formula; space group; functional; theoretical band gap Eg [eV]; lab value
Sr2LaInSe4; P2/m; DFT-HSE06; 0.46; -
orthorhombic CdKCl3; No. 62; DFT-HSE06; 5.07; -
tetragonal NiMgN; No. 123; DFT-HSE06; 0.00; -
tetragonal Au2SrTe2; No. 141; r²SCAN+rVV10; 1.40; -
ZnP; Pbca; DFT-HSE06; 1.42; -
V3MoO6; R3; DFT-HSE06; 1.93; -
monoclinic La2S3; No. 12; DFT-HSE06; 2.93; La2S3 (phase not stated): band gap 2.8 eV
orthorhombic Rh4RuLa2B4; No. 69; DFT-r2SCAN; 0.00; -